Calculated properties

Formula & Case & Method & Length of the new Si-Ge bond in the product [Å] & Length of the new Cl-Ge bond in the product [Å] \\
\hline
otherwise H-passivated Si(110) surface & reaction SiHCl3(g) → SiHCl2* + Cl* (dissociative adsorption) at two bonded surface atoms (bare Ge and bare Ge), 1.25 nm² cell & r2SCAN+rVV10 & 2.40 & 2.20 \\